Computed values

crystal; symmetry; method; result
Pt₁₉Sr₅; R-3m; r²SCAN; "electrons per atom (filled shells, Pt 5d) 9.1; band centre from the Fermi level (filled shells, Pt 5d) -3.13 eV"
Ru₂Ta₂La; I4/mmm; r²SCAN; resistivity times mean free path along worst axis 19.7 ×10⁻¹⁶ Ω m²